| formula | symmetry | system | theory | remark | result |
|---|---|---|---|---|---|
| MgSc$_{4}$ZnO$_{8}$ | R3m | indium substituting for zinc (InZn), 1 in 4 | DD-PBE0 | - | calculated maximum gap around the Fermi energy 3.946 eV; calculated energy separation between the highest filled and lowest empty states 1.574 eV; total spin moment m$_{s}$ of the cell 1 μ_B; largest on-site spin moment 0.178 μ_B |
| CsLiTlBi | R3m | germanium substituting for bismuth (GeBi), 1 in 8 | MACE-MPA-0 (machine-learned potential) | - | substitutional energy 0.98 eV |
| Hf2TaNbC4 | I4/mmm | - | BLYP | - | mean density of states in a window of roughly ±0.4 eV centred on E$_{F}$ 0.285 states/eV per atom |
| Cd$_{4}$Zn$_{3}$Te$_{7}$ | R3m | silver substituting for cadmium (AgCd) (site 1 of 4), 1 in 12 | PET-OMat-S (machine-learned potential) | - | substitutional energy 0.89 eV |
| K$_{2}$YO$_{6}$I | Fm$\bar{3}$m | (110) face, 5.8 Å film | HSE12 | - | electron affinity (EA) 2.76 eV |
| AlB$_{2}$ | P6/mmm | chromium substituting for aluminum (CrAl), 6.25% Cr | GGA-PBEsol | - | lattice parameter a 2.989 angstrom; c-axis lattice parameter 3.240 angstrom; mean dopant–neighbour distance over the 12 closest atoms 2.353 angstrom; relative change in volume per atom -1.221 % |
| WSn$_{3}$S$_{4}$Se$_{4}$ | Cm | neutral vacancy on the sulfur sublattice (VS) (site 2 of 3), 24-atom cell, from the pure elements | GGA-PBEsol | - | E$_{form}$ 1.60 eV |
| stannite Cu$_{2}$HgSnS$_{4}$ | - | lithium substituting for mercury (LiHg), 1 in 4 | r²SCAN | doubtful | substitutional energy -2.16 eV |
| RuNi$_{4}$Al$_{5}$ | P4/m | neutral vacancy on the aluminum sublattice (VAl) (8-fold site), 30-atom cell, from the pure elements | AM05 | doubtful: it includes the strain energy of another functional's geometry | E$_{form}$ 2.90 eV |
| MoMnGaC | P$\bar{3}$m1 | (11$\bar{2}$0) face, 5.9 Å film | HSE12 | - | calculated band gap 0.00 eV |
| RuCo2CuAl4 | R-3m | neutral Co vacancy, 32-atom cell | r²SCAN | - | mean radial shift ⟨Δr⟩ of the defect's first neighbours (negative if inward) -0.008 angstrom; maximum host-atom displacement 0.061 angstrom |
| Hf$_{3}$ZrMo$_{2}$Ge$_{4}$ | Amm2 | - | PET-OMat-S (machine-learned potential) | - | v$_{t}$ (polycrystal) 3.006 km/s; elastic-constant Debye temperature T$_{D}$ 381.1 K |
| Zr$_{5}$RuFe$_{4}$ | P4/mmm | - | PBEsol+DMFT | - | highest long-lived on-site d-electron moment in the paramagnetic (PM) phase 0.298 μ_B; largest instantaneous d-electron local moment 1.700 μ_B; quasiparticle mass renormalisation 1.410 |
| MgCdZnSe3 | P3m1 | (11-20) surface, 6.2 Å film | HISS | - | valence band maximum below the vacuum level 6.64 eV |
| Hf5Rh4Zn | P4/mmm | - | MACE-MPA-0 (machine-learned potential) | - | mean atomic volume 17.6 Å^3/atom |
| Ti$_{2}$InAl | P4/mmm | (110) face, 4.1 Å film | v2-sregTM | - | mean density of states in a window of roughly ±0.2 eV centred on E$_{F}$ 2.141 states/eV per atom |